DFT results

SiO2 on the {0001} faces of 4H-SiC (structural model 4), regular C-C bond with added 2 F (charge 0; 0.4 Å into the 4H-SiC from the interface at the Si face (0001) of 4H-SiC; nearest its centre are C at 1.2 Å, C at 1.2 Å and F at 1.3 Å) in a stack by PBEsol on HSE06 geometries (remark: atoms' shifts narrowly missed their lab check; one small model of the interface; a bond of the stack has broken; the named bond stays whole, and another breaks) -> defect-induced C 1s core-level binding energy shift (initial-state approximation, single atom at 1.2 Å from the defect centre, lower-valued of 2 groups there) -0.63 eV, defect-induced C 1s core-level binding energy shift (initial-state approximation, single atom at 1.2 Å from the defect centre, higher-valued of 2 groups there) 1.63 eV, defect-induced initial-state Si 2p CLS of a single atom at 2.2 Å from the centre of the defect 0.09 eV, defect-induced initial-state C 1s CLS of a single atom at 2.4 Å from the centre of the defect 0.03 eV, defect-induced initial-state C 1s CLS of a single atom at 2.5 Å from the centre of the defect -0.21 eV, defect-induced initial-state O 1s CLS of a single atom at 2.7 Å from the centre of the defect -0.27 eV